DFT results

compound, space group, method, net spin moment [Bohr magnetons per atom]
ZrCs2Te3, Cmcm, HSEsol, 0.00